First-principles data

| Compound | Symmetry | System | Functional | Remark | Result | measured |
|---|---|---|---|---|---|---|
| monoclinic InSe | C2/m | sheet, 3 layers | rev-vdW-DF2 | - | ionization energy 5.62 eV | - |
| SiS2-type beryllium diiodide | - | - | r²SCAN+D3(BJ) | - | average high-frequency dielectric constant 3.611; orientationally averaged refractive index in the long-wavelength limit 1.900 | refractive index = 1.988 (orthorhombic, at 589 nm, greatest principal value) |
| NbVO5 | Cc | - | HSE | - | calculated maximum bandgap in the neighbourhood of the Fermi energy 3.418 eV; calculated electronic gap between occupied and empty levels 3.418 eV | - |
| ordered GaSe0.5S0.5 | - | two-dimensional crystal | GLLB-SC | - | hole effective mass (harmonic mean over directions) 3.100 m0 | - |
| CoNiSi2 | Pmc21 | Sn substituting for Si (next to 4 Co, 2 Ni and 2 Si), 1 in 16 | GGA-PBEsol | - | substitution energy E_sub 1.52 eV | - |
| periclase (magnesium monoxide) | - | (001) facet, 6.3 Å film | r²SCAN | - | ionization energy 5.45 eV | MgO (Fm-3m): ionisation energy = 6.7 eV (MIES) |
| ordered Al0.25Ga0.75Sb0.25As0.75 | R3m | - | GGA-PBEsol | - | bulk modulus 65 GPa | - |
| ordered W0.5Mo0.5S1.5Te0.5 | P3m1 | Sb incorporated on the W sublattice (next to 3 S and 3 Te), 1 in 6 | vdW-DF-cx | doubtful | total spin magnetic moment of the cell 0.002 Bohr magnetons; highest spin magnetic moment among all atomic sites 0.001 Bohr magnetons | - |
| LiCuBr2 | P-4m2 | two-dimensional crystal, 2 layers | HSE | - | calculated lowest direct bandgap 3.851 eV | - |
| Sn4Cu3Au | P-3m1 | - | GGA-PBE | doubtful: the cell and its end members may not have kept one structure | ΔH_mix relative to SnCu (P63/mmc) and SnAu (P63/mmc) -6.922 meV/atom | - |
| GeSi2 | C2/m | - | GGA-PBE | - | a-axis lattice constant 14.61 angstrom; b-axis length 3.921 angstrom; length of lattice vector c 9.375 angstrom | - |
| MoPt2 | Immm | (001) facet, 12.4 Å film | GGA-PBEsol | - | DOS within ~0.2 eV of EF 0.832 states/eV per atom | - |